Computed values

Compound	Method	Remark	Energy penalty for substitutional occupancy by Hf relative to its most stable state there [eV]	Relative energy of the substitutional Hf–vacancy pair on Rh sites, referenced to the most stable Hf state there [eV]
Hf diffusion in the Rh bulk	PBEsol	the same calculation in r2SCAN missed its lab check	0.00	1.91